## rutile (TiO<sub>2</sub>), Hf incorporated on the Ti sublattice (HfTi)
r2SCAN meta-GGA results
Bader charge of the Hf atom (defect charge 0): 2.73 e

## amorphous HfO<sub>2</sub> with 6.7 F/nm², top Hf atom (originally bonded to 5 F and 1 O) carrying 4 acac (the surface has 4 F fewer), A = 1.19 nm² per surface cell
r2SCAN+rVV10 results
remark: a state may be metastable; crowded by its periodic images; one patch of a glass that a learned potential made; the surface is metastable, as it has a lower form
Bader charge of the Hf atom: 2.79 e
total Bader charge of the ligands: -2.88 e
outward displacement of the Hf atom: 0.14 Å
length of the Hf atom's shortest bond to the surface: 1.96 Å
number of the Hf atom's remaining bonds to the surface: 3